monoclinic HfO₂, substitutional Nb impurity at the Hf site neighboring a substitutional Si impurity at the Hf site, spin magnetic moments of 0 and 1 μB in charge states +1 and 0, respectively by HISS => mass-weighted displacement ΔQ between the charge states (+1/0) 1.43 amu^½ Å, largest displacement of an atom between the charge states (+1/0) 0.11 Å
4H-SiC (P63mc), Ge on Si's site next to a vacancy of C, on the hexagonal site of Si and the quasi-cubic site of C, net spin 1 μB at charge +1 and 0 μB at charge 0 by HSE => mass-weighted displacement ΔQ between the charge states (+1/0) 1.98 amu^½ Å, largest displacement of an atom between the charge states (+1/0) 0.16 Å
diamond cubic Si (Fd-3m), N substitutional neighboring a Ni interstitial, spin magnetic moments of 1 and 0 μB in charge states 0 and -1, respectively by r²SCAN => mass-weighted displacement ΔQ between the charge states (0/-1) 1.55 amu^½ Å, largest displacement of an atom between the charge states (0/-1) 0.10 Å
low quartz (SiO₂), O monovacancy neighboring an O monovacancy, total spin moment of 1 μB in the +1 charge state and 0 μB in the 0 charge state, with a metastable structure in the 0 charge state by HSE (remark: one charge is never the lowest (negative U)) => mass-weighted displacement ΔQ between the charge states (+1/0) 2.34 amu^½ Å, largest displacement of an atom between the charge states (+1/0) 0.36 Å